Computed values

Calculations on a missing indium atom in cubic diindium trioxide (6-fold O-coordinated In site, mean distance 2.18 Å, total magnetic moment 1 μB for q = -2 and 0 μB for q = -3, metastable configuration for q = -2) with DFT (r2SCAN) (remark: one charge is never the lowest (negative U); the host also self-traps holes; such energies were too low in their lab check) yield a vertical emission energy for radiative capture of a hole by the defect in charge state -3 of 0.77 eV and a vertical hole photoionization energy of the defect in charge state -2 of 1.53 eV.
With HISS, we obtain for a substitutional manganese impurity at the gallium site in beta-gallium sesquioxide [C2/m] (Ga site with 6 O ligands, mean bond length 2.00 Å, net spin moment 3 μB when the charge is +1 and 4 μB when it is 0) (remark: the host also self-traps holes; such values missed their lab check) a vertical emission energy for radiative capture of a hole by the defect in charge state 0 of 0.94 eV and a vertical hole photoionization energy of the defect in charge state +1 of 3.77 eV.